Simulation summary

crystal; symmetry; functional; enthalpy of formation [eV atom⁻¹]
CuGaO(PO4); No. 15; r²SCANh; -1.94
mercury platinum iodide HgPt2I6; No. 1; r²SCAN+rVV10; -0.18
Ba6N3Te; No. 176; r2SCAN meta-GGA; -0.87
silver mercury chloride Ag5Hg2Cl9; No. 139; r2SCAN meta-GGA; -0.60